First-principles data

HLE16 predicts that neutral interstitial Hf (Hf<sub>i</sub>) in trigonal Hf<sub>2</sub>Zr<sub>2</sub>S<sub>7</sub>Se in #156 (48-site supercell) (remark: doubtful: the moment doesn't fit the electron count, so bands are partly filled on this k-mesh) has a total spin magnetic moment of the cell of 0.892 Bohr magnetons and a largest atomic spin magnetic moment of 0.129 Bohr magnetons.
r2SCAN predicts that monoclinic Rb<sub>2</sub>Li<sub>2</sub>Zn<sub>2</sub>Te<sub>3</sub>S in #5 has an atomic volume of 28.1 Å³ per atom.
r2SCAN gives a Ge-on-P substitution (Ge<sub>P</sub>) in tetragonal Al<sub>4</sub>PAs<sub>3</sub> in #115 (1 of 4 replaced) a theoretical largest E<sub>g</sub> near the Fermi energy of 1.375 eV and a theoretical electronic gap between occupied and empty levels of 0.000 eV.
HSE06 gives a neutral missing Zn atom (V<sub>Zn</sub>) in hexagonal Sc<sub>2</sub>Zn<sub>3</sub>Al in #194 (relative to the pure elements, supercell of 36 atoms) (remark: doubtful: it includes the strain energy of another functional's geometry) an energy of formation of 1.54 eV.
r2SCAN gives hexagonal Ti<sub>2</sub>N<sub>2</sub>S in #194 an a-axis lattice constant of 3.393 Å and a c of 12.11 Å.
r2SCAN predicts that a neutral missing Ge atom (V<sub>Ge</sub>) (site 6 of 6) in triclinic SnSi<sub>6</sub>CGe<sub>6</sub> in #1 (28-site supercell) has an average outward displacement of the defect's nearest neighbors of -0.408 Å and a maximum host-atom displacement of 1.337 Å.
LDA gives rhombohedral GeTiSe<sub>3</sub> in #148 (remark: doubtful: it includes the strain energy of another functional's geometry) a ΔH<sub>f</sub> of -0.67 eV per atom.
PBEsol predicts that monoclinic CsNaCdO<sub>2</sub> in #15 has an effective mass of electrons of 0.30 m_0.